Relaxed structures from a DFT study of an O vacancy near the interface of HfO2/SiO2 on Si(110)

They can include metastable forms and reference structures, such as a clean host or a free molecule. Learned potentials proposed many of the starting structures, and made any amorphous part.

A periodic cell (H4Hf34O129Si122, charge -1, net moment 1 μB), relaxed in r2SCAN:
289
Lattice="10.8885 0 0 0 11.549 0 -0.6497 0.8591 35.8661" pbc="T T T"
Si 2.341 5.87 0.169
Si 2.495 9.886 0.242
Si 6.704 3.982 0.332
Si 7.963 6.025 0.254
Si 1.126 7.932 0.313
Si 6.642 7.996 0.269
Si 7.838 10.056 0.346
Si 6.434 0.398 0.524
Si 8.046 2.065 0.504
Si 2.526 2.159 0.454
Si 1.039 3.961 0.532
Si 1.176 0.245 0.56
Si 3.855 5.987 2.087
Si 5.232 7.935 2.196
Si 3.814 9.83 2.233
Si 5.289 4.095 2.263
Si 9.264 6.008 2.264
Si 10.656 7.944 2.276
Si 9.258 9.88 2.278
Si 5.11 0.236 2.401
Si 9.365 2.123 2.417
Si 3.857 2.21 2.373
Si 10.624 4.082 2.442
Si 10.701 0.197 2.457
Si 2.513 6.019 4.121
Si 6.556 0.22 4.25
Si 6.58 4.102 4.225
Si 7.928 6.029 4.206
Si 1.108 7.925 4.212
Si 6.534 7.926 4.182
Si 2.488 9.829 4.212
Si 7.913 9.842 4.22
Si 1.162 0.219 4.331
Si 7.907 2.149 4.26
Si 2.462 2.191 4.272
Si 1.123 4.122 4.312
Si 5.199 4.097 6.134
Si 3.829 6.018 6.108
Si 9.264 6.029 6.147
Si 5.194 7.935 6.128
Si 5.189 0.239 6.158
Si 10.63 0.229 6.198
Si 3.836 2.174 6.176
Si 9.274 2.166 6.192
Si 10.629 4.107 6.223
Si 10.65 7.933 6.152
Si 9.265 9.848 6.162
Si 3.842 9.854 6.154
Si 1.109 0.233 8.097
Si 6.534 0.246 8.08
Si 2.459 2.169 8.097
Si 7.911 2.169 8.127
Si 6.538 4.09 8.068
Si 2.477 6.01 8.073
Si 7.886 6.032 8.056
Si 1.13 7.95 8.066
Si 6.508 7.941 8.079
Si 2.482 9.874 8.097
Si 7.886 9.856 8.092
Si 1.101 4.102 8.152
Si 9.286 6.072 9.938
Si 5.17 0.247 9.997
Si 9.317 2.173 10.043
Si 5.171 4.063 9.988
Si 3.797 5.979 10.046
Si 5.115 7.939 9.999
Si 10.654 7.975 9.973
Si 9.251 9.864 10.018
Si 10.619 11.776 9.991
Si 3.769 2.164 10.051
Si 10.61 4.14 10.081
Si 3.787 9.883 10.083
Si 6.728 4.064 11.754
Si 7.882 6.07 11.789
Si 6.612 11.822 11.843
Si 2.261 2.212 11.911
Si 1.133 7.925 11.888
Si 6.474 7.961 11.897
Si 1.002 11.779 11.949
Si 8.021 2.128 12.002
Si 2.436 6 12.007
Si 7.901 9.832 11.967
Si 0.93 4.124 12.12
Si 2.417 9.911 12.057
Si 5.281 4.218 13.489
Si 5.125 0.539 13.587
Si 3.782 2.428 13.607
Si 10.631 7.706 13.733
Si 9.085 5.961 13.762
Si 3.941 6.09 13.846
Si 10.517 11.661 13.818
Si 5.145 8.148 13.861
Si 9.339 9.637 13.869
Si 3.926 10.141 13.907
Si 9.137 1.944 14.143
Si 10.363 4.027 14.117
H 5.85 0.813 14.83
H 8.14 6.197 14.891
O 5.615 4.048 15.137
O 0.63 7.46 15.122
O 3.292 2.813 15.164
O 6.108 8.404 15.166
O 3.427 5.488 15.319
O 8.595 9.25 15.286
O 8.148 1.587 15.423
O 3.571 10.457 15.499
O 0.253 4.332 15.558
Si 4.117 4.077 15.847
Si 7.155 9.285 16.03
O 0.537 9.906 16.069
O 6.81 10.869 16.108
Si 1.036 8.379 16.371
O 2.643 8.353 16.613
Si 7.586 0.649 16.654
O 0.72 0.942 16.999
Si 3.281 9.824 16.956
Si -0.096 4.496 17.122
O 9.43 5.357 17.332
O 4.176 3.971 17.427
Si 0.614 10.887 17.434
O 7.179 8.609 17.471
O 6.512 1.469 17.561
O 8.78 11.727 17.62
O 10.54 3.078 17.83
O 0.358 7.965 17.772
O 2.213 10.662 17.814
O 1.086 5.195 17.979
O 4.537 9.724 17.977
Si 0.675 1.924 18.279
Si 8.721 5.834 18.689
O 7.137 6 18.699
O 2.111 2.386 18.909
Si 6.624 1.844 19.14
O 9.154 7.399 19.062
O 7.371 3.247 19.308
Hf 3.796 3.713 19.331
Si -0.185 7.937 19.277
Hf 6.999 8.1 19.331
Hf 9.534 11.091 19.336
O 0.07 1.161 19.64
Si 1.292 5.377 19.598
O 4.793 7.757 19.642
Si 4.412 9.363 19.568
O 5.113 2.062 19.795
O 2.87 5.471 19.822
O 8.162 9.659 19.882
O 7.401 0.698 19.987
O 9.098 5.06 20.072
O 0.614 6.78 20.074
O -0.176 9.307 20.124
O 3.072 9.848 20.255
O 5.767 9.842 20.35
O 0.63 4.177 20.469
O 5.121 4.832 20.515
Hf 7.093 4.617 20.706
Hf 1.711 1.556 21.05
O 3.128 2.977 21.138
O 6.815 6.788 21.054
Hf 4.582 6.652 21.433
Hf 7.193 10.847 21.479
O 9.274 11.298 21.461
O 3.256 12.065 21.817
Hf 10.177 4.695 21.902
Hf 4.703 2.066 21.965
O 6.487 3.065 22.03
O 3.148 7.949 22.045
O 0.85 11.232 21.994
O 9.644 7.402 22.133
Hf 10.097 9.403 22.21
Hf 2.555 10.022 22.168
O 8.146 5.037 22.532
O 5.741 11.886 22.513
O 7.921 9.236 22.595
O 9.546 2.912 22.689
O 1.1 2.183 22.821
O 3.48 5.565 22.806
Hf 7.826 7.149 22.84
O 0.64 5.525 22.965
O 1.026 8.785 22.993
O 5.682 7.394 23.126
Hf 10.228 0.87 23.16
Hf 1.864 6.978 23.449
O 8.276 0.953 23.724
O 3.833 2.87 23.722
Hf 7.676 2.913 23.692
O 3.862 10.006 23.753
O 9.894 10.511 23.881
O 6.043 4.676 24.435
Hf 4.075 4.786 24.512
Hf 5.064 11.641 24.515
Hf 4.935 8.469 24.626
O 6.351 10.086 24.637
O 6.122 1.843 24.717
Hf 1.981 2.266 24.715
O 8.391 6.724 24.78
O 3.376 7.124 24.867
O 0.25 1.142 24.982
O 3.212 0.73 25.228
O 2.136 4.245 25.264
Hf 8.354 10.492 25.341
O 0.721 6.77 25.374
O 8.009 3.486 25.626
Hf 7.202 5.418 26.003
O 5.918 7.062 26.01
O 9.808 9.206 25.985
Hf 9.85 7.323 26.135
O 8.904 12.011 26.404
O 3.944 5.389 26.643
O 4.56 9.224 26.604
O 5.357 11.787 26.6
Hf 6.495 2.304 26.681
Hf 1.807 5.644 26.779
O 1.656 2.011 26.863
O 7.452 9.776 27.035
Hf -0.067 12.046 26.991
O 4.441 2.532 27.146
O 8.624 6.108 27.34
O 1.768 10.811 27.346
Hf 3.31 0.751 27.362
O 6.276 4.237 27.376
Hf 4.498 7.321 27.45
O 0.187 4.658 27.562
O 2.479 7.522 27.617
Hf 5.82 10.18 27.89
O -0.109 7.413 28.015
Hf 1.148 9.025 28.251
O -0.406 1.737 28.428
Hf 4.449 4.145 28.383
O 6.837 1.664 28.497
O 2.504 4.51 28.456
O -0.481 10.443 28.45
Hf 1.074 3.011 28.663
O 5.413 8.482 28.931
Hf 9.809 5.649 28.973
O 4.941 6.029 29.013
O 4.344 11.406 28.981
O 2.651 1.782 29.243
O 8.018 11.272 29.59
O 8.275 4.608 29.723
Si 9.487 10.611 29.78
Si 7.314 1.149 29.935
O 0.218 4.285 30.126
O 1.735 8.973 30.08
O 4.688 3.256 30.294
O 9.161 9.136 30.26
Hf 4.109 1.098 30.556
O 8.359 2.164 30.612
Hf 5.374 7.189 30.614
O 9.774 6.72 30.652
O 6.043 0.895 30.895
O -0.534 11.45 30.855
Si 8.176 3.716 31.056
O 7.239 7.475 31.055
Si 8.794 7.876 31.177
O 3.99 8.357 31.353
Si 2.398 8.463 31.483
O 0.413 2.268 31.665
Si 0.052 3.857 31.698
Si 5.187 4.014 31.689
O 4.831 5.563 31.689
O 6.785 3.856 31.864
O 1.777 7.021 31.893
Si -0.268 0.854 32.116
O 9.389 4.053 32.104
O 3.257 11.763 32.103
O 1.081 4.641 32.669
O 9.013 8.365 32.71
O 2.022 9.471 32.683
O 4.399 3.095 32.801
O 9.237 1.084 32.924
Si 2.254 11.006 33.124
O 0.803 11.71 33.094
Si 1.254 6.187 33.164
O -0.215 6.624 33.66
Si 9.552 7.7 34.056
Si 4.301 3.072 34.427
Si 8.912 1.155 34.495
O 2.23 6.414 34.467
O 2.711 10.962 34.697
O 8.087 2.497 34.908
O 2.755 3.087 34.911
O 5.057 4.425 34.934
O 8.365 6.934 34.85
O 8.127 11.34 34.91
O 4.974 1.705 34.999
H 5.079 8.837 34.951
O 10.22 8.854 34.979
O -0.558 1.274 35.223
H -0.563 4.646 35.265

A periodic cell (H4Hf34O129Si122, charge +1, net moment 1 μB), relaxed in r2SCAN:
289
Lattice="10.8885 0 0 0 11.549 0 -0.6497 0.8591 35.8661" pbc="T T T"
Si 2.354 5.85 0.166
Si 7.977 6.001 0.241
Si 2.509 9.865 0.244
Si 6.717 3.959 0.325
Si 1.142 7.912 0.312
Si 6.653 7.968 0.254
Si 7.847 10.029 0.327
Si 2.535 2.134 0.444
Si 6.446 0.372 0.516
Si 8.054 2.041 0.502
Si 1.053 3.94 0.52
Si 1.188 0.219 0.562
Si 3.872 5.959 2.08
Si 5.248 7.905 2.183
Si 3.833 9.801 2.229
Si 5.303 4.066 2.256
Si 9.281 5.979 2.252
Si 10.671 7.915 2.27
Si 9.274 9.851 2.259
Si 5.122 0.208 2.393
Si 9.382 2.095 2.41
Si 3.872 2.181 2.363
Si 10.639 4.053 2.43
Si 10.713 0.168 2.458
Si 2.53 5.985 4.109
Si 6.575 0.188 4.235
Si 7.923 2.117 4.249
Si 6.598 4.069 4.216
Si 7.944 5.995 4.191
Si 1.127 7.891 4.199
Si 6.554 7.893 4.164
Si 2.505 9.794 4.202
Si 7.929 9.809 4.199
Si 1.183 0.185 4.324
Si 2.478 2.159 4.26
Si 1.141 4.09 4.299
Si 5.208 0.204 6.141
Si 5.218 4.061 6.125
Si 3.849 5.98 6.093
Si 9.281 5.992 6.131
Si 5.212 7.896 6.105
Si 10.669 7.893 6.134
Si 3.866 9.817 6.135
Si 9.287 9.811 6.137
Si 10.645 0.193 6.185
Si 3.857 2.139 6.16
Si 9.295 2.131 6.176
Si 10.645 4.072 6.208
Si 7.904 5.991 8.039
Si 1.155 7.907 8.044
Si 6.553 0.208 8.063
Si 2.482 2.135 8.08
Si 7.927 2.13 8.105
Si 1.123 4.062 8.133
Si 6.558 4.052 8.059
Si 2.503 5.964 8.06
Si 6.525 7.899 8.053
Si 2.508 9.828 8.076
Si 7.899 9.815 8.056
Si 1.144 11.741 8.074
Si 9.306 6.025 9.916
Si 10.674 7.926 9.943
Si 10.623 11.731 9.943
Si 3.792 2.131 10.033
Si 9.344 2.139 10.016
Si 5.213 4.014 9.995
Si 3.822 5.931 10.038
Si 5.13 7.893 9.969
Si 9.268 9.815 9.976
Si 5.182 11.76 9.973
Si 10.637 4.102 10.066
Si 3.807 9.843 10.062
Si 6.761 4.018 11.787
Si 7.925 6.018 11.779
Si 1.154 7.881 11.85
Si 6.606 11.783 11.831
Si 2.296 2.197 11.901
Si 6.491 7.886 11.86
Si 7.878 9.79 11.89
Si 1.057 11.752 11.894
Si 8.06 2.052 11.977
Si 2.466 5.955 12.004
Si 2.441 9.851 12.042
Si 0.948 4.091 12.11
Si 5.307 4.152 13.52
Si 10.34 11.62 13.547
Si 5.134 0.486 13.589
Si 3.794 2.376 13.619
Si -0.225 7.675 13.692
Si 9.106 5.938 13.769
Si 3.959 6.03 13.848
Si 5.183 8.077 13.818
Si 9.3 9.557 13.796
Si 3.965 10.064 13.87
Si 10.399 4.019 14.12
Si 9.151 1.944 14.184
H 5.862 0.741 14.834
H 8.171 6.183 14.902
O 0.673 7.571 15.091
O 6.155 8.369 15.105
O 3.284 2.765 15.167
O 5.611 3.992 15.172
O 3.433 5.445 15.322
O 8.628 9.241 15.257
O 8.168 1.549 15.441
O 3.637 10.312 15.48
O 0.252 4.316 15.577
Si 4.103 4.027 15.87
Si 7.178 9.24 16.001
O 0.581 10.064 15.952
O 6.828 10.822 16.109
Si 0.966 8.494 16.359
Si 7.596 0.599 16.663
O 2.519 8.436 16.818
O 0.6 1.117 16.947
Si 3.322 9.854 16.987
Si -0.098 4.568 17.131
Si 0.767 11.089 17.216
O 9.427 5.429 17.317
O 4.129 3.92 17.449
O 7.188 8.534 17.421
O 6.533 1.42 17.57
O 0.062 8.194 17.646
O 8.825 11.657 17.594
O 2.308 10.924 17.675
O 10.491 3.192 17.912
O 1.093 5.316 17.924
O 4.529 9.771 18.051
Si 0.586 2.003 18.332
Si 8.7 5.813 18.695
O 7.113 5.96 18.658
O 2.034 2.392 18.943
Si 6.595 1.832 19.148
O 9.092 7.383 19.113
Si -0.296 8.046 19.206
O 7.362 3.221 19.317
Hf 6.935 7.997 19.276
Hf 3.752 3.738 19.373
Si 1.315 5.546 19.544
Hf 9.286 11.146 19.463
O -0.003 1.107 19.597
O 4.84 7.862 19.71
Si 4.326 9.442 19.654
O 5.093 2.061 19.8
O 2.896 5.559 19.78
O 0.69 7.003 19.925
O 7.913 9.664 19.866
O 7.405 0.667 19.972
O -0.362 9.45 20.002
O 9.066 5.034 20.069
O 2.865 9.777 20.189
O 0.626 4.377 20.418
O 5.099 4.82 20.536
O 5.457 10.105 20.594
Hf 7.076 4.584 20.733
O 6.808 6.751 21.04
Hf 1.694 1.488 21.06
O 3.074 2.967 21.139
Hf 4.585 6.66 21.483
O 9.166 11.316 21.502
Hf 7.053 10.819 21.583
O 3.252 12.038 21.778
Hf 10.177 4.681 21.903
Hf 4.669 2.105 22.002
O 6.472 3.069 22.05
O 0.806 11.214 21.981
O 9.64 7.446 22.092
O 3.169 7.971 22.064
Hf 10.085 9.439 22.225
Hf 2.556 10.009 22.173
O 8.16 5.042 22.532
O 7.882 9.23 22.568
O 5.724 11.983 22.601
O 9.534 2.898 22.671
O 1.097 2.167 22.815
O 3.469 5.576 22.817
Hf 7.834 7.146 22.832
O 0.614 5.546 22.968
O 1.019 8.792 22.969
O 5.697 7.411 23.127
Hf 10.212 0.891 23.214
Hf 1.853 6.984 23.474
O 3.82 2.892 23.733
Hf 7.662 2.929 23.736
O 8.289 0.987 23.82
O 3.865 10.031 23.764
O 9.856 10.503 23.882
O 6.044 4.695 24.439
Hf 4.077 4.827 24.552
Hf 4.949 8.497 24.644
O 6.367 10.12 24.631
Hf 5.056 11.676 24.581
Hf 1.973 2.291 24.748
O 6.118 1.881 24.768
O 8.402 6.754 24.769
O 3.398 7.134 24.854
O 0.246 1.153 25.001
O 3.204 0.763 25.256
O 2.134 4.273 25.278
O 0.738 6.799 25.366
Hf 8.35 10.518 25.409
O 8.022 3.522 25.643
Hf 7.21 5.45 26.018
O 5.922 7.084 26.013
O 9.819 9.234 26.011
Hf 9.863 7.348 26.14
O 8.915 12.035 26.462
O 4.579 9.249 26.612
O 5.361 11.811 26.64
Hf 6.503 2.342 26.726
O 3.941 5.416 26.657
Hf 1.799 5.672 26.817
O 1.651 2.037 26.883
Hf -0.055 12.063 27.041
O 7.444 9.789 27.065
O 4.447 2.564 27.162
O 8.633 6.14 27.338
Hf 3.313 0.786 27.408
O 6.278 4.278 27.388
O 1.782 10.838 27.376
Hf 4.509 7.343 27.47
O 0.189 4.662 27.573
O 2.496 7.552 27.617
Hf 5.815 10.201 27.935
O -0.07 7.405 27.999
Hf 1.159 9.045 28.267
Hf 4.449 4.17 28.412
O -0.388 1.747 28.477
O 6.834 1.701 28.535
O 2.507 4.543 28.478
O -0.474 10.452 28.468
Hf 1.079 3.036 28.698
Hf 9.809 5.66 28.987
O 4.943 6.052 29.031
O 5.408 8.502 28.953
O 4.35 11.431 29.011
O 2.671 1.814 29.258
O 8.027 11.299 29.596
O 8.281 4.619 29.734
Si 9.49 10.623 29.798
Si 7.324 1.169 29.966
O 0.222 4.316 30.139
O 1.746 8.978 30.088
O 4.707 3.278 30.305
O 9.141 9.15 30.264
Hf 4.127 1.125 30.594
O 8.371 2.183 30.638
O 9.781 6.744 30.646
Hf 5.372 7.2 30.646
O 6.055 0.907 30.926
O -0.517 11.447 30.871
Si 8.186 3.736 31.077
O 7.241 7.475 31.069
Si 8.793 7.888 31.185
O 3.998 8.381 31.376
Si 2.405 8.474 31.498
O 0.42 2.281 31.648
Si 0.062 3.87 31.709
Si 5.198 4.029 31.707
O 4.827 5.574 31.713
O 6.797 3.884 31.884
O 1.793 7.026 31.898
Si -0.25 0.866 32.12
O 9.402 4.076 32.119
O 3.276 11.767 32.12
O 1.104 4.641 32.675
O 9.026 8.367 32.717
O 2.009 9.483 32.688
O 4.412 3.08 32.797
O 9.256 1.093 32.926
Si 2.265 11.013 33.135
O 0.827 11.743 33.108
Si 1.276 6.188 33.167
O -0.193 6.623 33.664
Si 9.566 7.692 34.057
Si 4.311 3.048 34.423
Si 8.917 1.137 34.493
O 2.253 6.407 34.47
O 2.726 10.952 34.707
O 8.381 6.913 34.845
O 8.096 2.481 34.909
O 2.765 3.06 34.905
O 5.066 4.401 34.934
H 5.085 8.807 34.942
O 8.125 11.319 34.889
O 4.985 1.681 34.995
O 10.226 8.842 34.991
O -0.565 1.238 35.246
H -0.555 4.627 35.258

A periodic cell (H4Hf34O129Si122, charge +2), relaxed in r2SCAN:
289
Lattice="10.8885 0 0 0 11.549 0 -0.6497 0.8591 35.8661" pbc="T T T"
Si 2.408 5.836 0.143
Si 2.559 9.854 0.229
Si 8.032 5.986 0.269
Si 1.179 7.904 0.304
Si 6.71 7.963 0.254
Si 7.908 10.024 0.334
Si 6.761 3.952 0.352
Si 6.494 0.373 0.521
Si 8.113 2.036 0.52
Si 2.591 2.125 0.457
Si 1.1 3.931 0.524
Si 1.233 0.213 0.568
Si 3.927 5.953 2.074
Si 5.314 7.892 2.179
Si 3.886 9.795 2.222
Si 5.365 4.054 2.284
Si 9.343 5.973 2.273
Si 10.743 7.9 2.285
Si 9.338 9.845 2.27
Si 5.188 0.192 2.407
Si 9.445 2.088 2.427
Si 3.931 2.175 2.375
Si 10.714 4.039 2.449
Si 10.786 0.153 2.477
Si 2.612 5.971 4.116
Si 6.669 4.063 4.24
Si 8.022 5.979 4.214
Si 1.2 7.883 4.217
Si 6.624 7.891 4.158
Si 2.583 9.778 4.208
Si 8.009 9.797 4.216
Si 1.255 0.179 4.346
Si 6.644 0.18 4.252
Si 2.561 2.139 4.279
Si 8.002 2.102 4.271
Si 1.222 4.082 4.315
Si 3.93 5.971 6.102
Si 9.372 5.982 6.146
Si 5.302 7.876 6.103
Si 3.944 9.813 6.147
Si 5.3 0.184 6.172
Si 10.741 0.176 6.219
Si 3.943 2.129 6.179
Si 9.379 2.121 6.2
Si 5.309 4.043 6.159
Si 10.741 4.049 6.231
Si 10.756 7.881 6.16
Si 9.37 9.806 6.159
Si 6.633 7.888 8.033
Si 6.65 0.197 8.101
Si 2.587 2.114 8.099
Si 8.034 2.107 8.139
Si 6.658 4.041 8.091
Si 2.594 5.952 8.075
Si 8.017 5.963 8.061
Si 1.241 7.903 8.075
Si 2.603 9.812 8.096
Si 8.007 9.798 8.091
Si 1.228 11.74 8.12
Si 1.219 4.048 8.16
Si 9.443 5.995 9.927
Si 5.264 7.867 9.946
Si 5.325 4.014 10.035
Si 3.923 5.928 10.04
Si -0.107 7.909 9.995
Si 9.367 9.82 10.026
Si -0.139 11.703 10.021
Si 5.291 11.74 10.02
Si 3.905 2.129 10.051
Si 9.425 2.113 10.068
Si -0.13 4.048 10.108
Si 3.926 9.823 10.066
Si 6.731 7.862 11.745
Si 6.878 4.027 11.826
Si 8.13 5.981 11.821
Si 2.384 2.157 11.873
Si 1.251 7.869 11.916
Si 6.675 11.777 11.917
Si 8.139 2.045 12.034
Si 2.562 5.922 12.004
Si 2.572 9.808 12.034
Si 8.039 9.805 11.979
Si 1.16 11.721 11.962
Si 1.039 4.072 12.176
Si 3.844 2.365 13.613
Si 5.406 4.092 13.556
Si 5.159 0.434 13.676
Si 5.462 7.949 13.659
Si 4.066 6.019 13.817
Si 9.286 5.991 13.841
Si -0.075 7.779 13.822
Si 4.172 9.88 13.798
Si 9.478 9.688 13.886
Si -0.088 11.675 13.936
Si 9.245 1.896 14.166
Si 10.469 3.99 14.203
H 5.777 0.836 14.945
H 8.28 6.178 14.921
O 6.5 8.283 14.865
O 3.284 2.805 15.121
O 5.63 3.981 15.216
O 0.831 7.84 15.207
O 3.5 5.485 15.285
O 8.8 9.303 15.338
O 8.218 1.501 15.397
O 4.084 9.483 15.399
O 0.285 4.259 15.678
Si 4.099 4.048 15.871
Si 7.284 9.221 15.932
O 6.859 10.792 16.002
Si 1.043 11.499 16.005
O 2.63 11.298 16.326
O 0.317 10.134 16.505
Si 7.596 0.574 16.621
Si 0.88 8.622 16.625
Si 3.41 9.941 16.789
O 0.587 1.18 16.902
Si -0.134 4.491 17.228
O 2.395 8.732 17.16
O 9.389 5.362 17.345
O 7.09 8.515 17.339
O 4.037 3.938 17.442
O 6.5 1.393 17.504
O 8.782 11.632 17.597
O -0.027 7.933 17.724
O 10.421 3.121 18.002
O 1.051 5.241 18.029
O 4.374 10.131 18.068
Si 0.512 1.889 18.34
O 7.02 5.902 18.601
Si 8.606 5.759 18.689
O 1.95 2.296 18.976
Si 6.489 1.812 19.093
O 8.949 7.335 19.139
Hf 6.812 7.945 19.197
O 7.266 3.191 19.296
Si 10.454 7.974 19.274
Hf 3.636 3.72 19.372
Hf 9.117 11.126 19.479
O -0.08 0.953 19.556
Si 1.225 5.523 19.644
O 4.734 7.996 19.599
Si 4.177 9.576 19.613
O 4.982 2.058 19.736
O 7.703 9.633 19.843
O 7.266 0.635 19.939
O 2.812 5.592 19.866
O 0.534 6.945 20.048
O 10.367 9.433 19.962
O 8.971 4.99 20.068
O 2.687 9.848 20.13
O 0.556 4.32 20.483
O 5 4.798 20.483
Hf 6.969 4.558 20.713
O 5.216 10.211 20.671
O 6.659 6.74 20.982
Hf 1.585 1.469 21.065
O 2.975 2.964 21.133
Hf 4.437 6.667 21.391
O 9.02 11.309 21.505
Hf 6.893 10.794 21.579
O 3.148 12.047 21.797
Hf 10.066 4.673 21.92
Hf 4.566 2.11 21.994
O 6.37 3.065 22.035
O 3.044 7.984 21.992
O 0.689 11.217 21.986
O 9.508 7.46 22.073
Hf 2.453 10.012 22.146
Hf 9.963 9.445 22.226
O 8.043 5.047 22.51
O 7.75 9.225 22.552
O 5.641 12.014 22.623
O 9.423 2.893 22.678
O 0.993 2.173 22.818
O 3.386 5.594 22.774
Hf 7.698 7.142 22.803
O 0.912 8.796 22.95
O 0.498 5.56 22.977
O 5.568 7.422 23.075
Hf 10.114 0.895 23.235
Hf 1.753 6.993 23.448
O 3.738 2.908 23.714
Hf 7.552 2.927 23.74
O 3.77 10.027 23.747
O 8.208 0.996 23.879
O 9.743 10.499 23.88
O 5.966 4.701 24.427
Hf 3.999 4.857 24.521
Hf 4.863 8.5 24.615
O 6.276 10.125 24.632
Hf 4.964 11.681 24.577
Hf 1.891 2.305 24.733
O 8.312 6.774 24.742
O 6.025 1.893 24.786
O 3.311 7.125 24.819
O 0.171 1.15 25.005
O 3.122 0.781 25.248
O 2.063 4.29 25.256
O 0.66 6.822 25.353
Hf 8.261 10.548 25.422
O 7.945 3.536 25.633
Hf 7.138 5.462 26.002
O 5.843 7.092 25.987
O 9.731 9.258 26.015
Hf 9.781 7.371 26.116
O 8.847 12.05 26.488
O 3.876 5.423 26.64
O 4.492 9.244 26.598
O 5.268 11.816 26.635
Hf 6.442 2.354 26.733
Hf 1.731 5.687 26.792
O 1.583 2.056 26.874
Hf -0.125 12.071 27.047
O 7.365 9.817 27.079
O 4.393 2.57 27.177
O 8.567 6.155 27.32
Hf 3.243 0.804 27.398
O 6.216 4.291 27.388
O 1.725 10.847 27.369
Hf 4.444 7.343 27.458
O 0.125 4.674 27.558
O 2.432 7.555 27.599
Hf 5.716 10.205 27.913
O -0.139 7.425 27.982
Hf 1.11 9.052 28.255
Hf 4.381 4.185 28.404
O 6.803 1.682 28.529
O -0.437 1.752 28.492
O 2.443 4.569 28.464
O -0.515 10.457 28.476
Hf 1.026 3.052 28.682
O 5.339 8.507 28.942
Hf 9.761 5.684 28.961
O 4.888 6.062 29.028
O 4.286 11.441 29.008
O 2.627 1.846 29.251
O 8.027 11.315 29.647
O 8.246 4.635 29.727
Si 9.484 10.641 29.825
Si 7.301 1.179 29.966
O 0.186 4.343 30.126
O 1.728 8.986 30.073
O 4.673 3.301 30.308
O 9.161 9.175 30.324
Hf 4.098 1.146 30.57
O 8.339 2.201 30.644
O 9.746 6.745 30.647
Hf 5.344 7.221 30.629
O 6.022 0.927 30.919
O -0.489 11.46 30.879
Si 8.166 3.756 31.07
O 7.212 7.516 31.062
Si 8.771 7.893 31.193
O 3.984 8.406 31.385
Si 2.39 8.497 31.48
O 0.422 2.308 31.635
Si 0.045 3.894 31.689
Si 5.184 4.056 31.697
O 4.804 5.598 31.717
O 6.781 3.915 31.886
O 1.789 7.044 31.89
Si -0.227 0.891 32.113
O 9.387 4.09 32.116
O 3.277 11.786 32.116
O 1.101 4.649 32.661
O 9.002 8.332 32.745
O 1.981 9.505 32.675
O 4.427 3.106 32.813
O 9.283 1.117 32.933
Si 1.298 6.188 33.149
Si 2.268 11.029 33.117
O 0.843 11.786 33.127
O -0.153 6.626 33.697
Si 9.589 7.677 34.067
Si 4.356 3.053 34.427
Si 8.957 1.148 34.494
O 2.294 6.392 34.454
O 2.753 10.95 34.692
O 8.141 2.492 34.926
O 2.814 3.06 34.927
O 8.434 6.878 34.883
H 5.149 8.789 34.938
O 8.164 11.331 34.895
O 5.033 1.686 35.01
O 5.112 4.396 34.97
O 10.24 8.832 35.012
O -0.537 1.236 35.276
H -0.513 4.592 35.273
